First-principles data

[RPBE on rescaled r2SCAN geometries] MoP (molybdenum phosphide) (P6̄m2, hexagonal), free-standing 1.13 nm thick (11-20) film, slab of 7 atomic layers, ordered O adlayer (5.6 atoms/nm²) on the top surface (remark: functionals differ widely on its moments): DOS(EF) normalised by the number of atoms in the conductor = 0.513 states/(eV atom)